Simulation summary

crystal, method, result
H|Ge3|H at +1% strain with 6×10¹² holes per cm², "Our DFT code (LDA, rigid bands)", Stark shift of the gap -13 meV; gate voltage -0.585 V; capacitance-equivalent thickness 1.79 nm
H/Ge2/Br under 1% compressive strain at an electron sheet density of 1.25×10¹³ cm⁻², "VASP (PBE, rigid bands)", Stark shift of the gap -69 meV
CN|Si2|Br at +2% strain with 20×10¹² holes per cm², "Quantum ESPRESSO (PBE, charged gate)", Stark shift of the gap -31 meV; gate voltage -5.97 V; capacitance-equivalent thickness 1.73 nm
0.5% tensile-strained H/Si4/H slab with a 2D electron density of 1.7×10¹³ cm⁻², "VASP (PBE, rigid bands)", Stark shift of the gap -30 meV
Br|Si6|Br at −1% strain with 5×10¹² holes per cm², "VASP (PBE, rigid bands)", Stark shift of the gap -135 meV; gate voltage -0.962 V; capacitance-equivalent thickness 1.70 nm
Cl/Si1Ge4Si1/NC under 1% tensile strain at a hole sheet density of 2.45×10¹³ cm⁻², "VASP (PBE, rigid bands)", Stark shift of the gap -40 meV; gate voltage -2.62 V; capacitance-equivalent thickness 1.71 nm
H|Ge2Si1|H at −0.48% strain with 6×10¹² electrons per cm², r2SCAN, Stark shift of the gap 38 meV; capacitance-equivalent thickness 1.84 nm
CN|Si1Ge1|H at −2% strain with 15×10¹² electrons per cm², "Our DFT code (LDA, rigid bands)", Stark shift of the gap -50 meV; gate voltage -2.10 V; capacitance-equivalent thickness 1.73 nm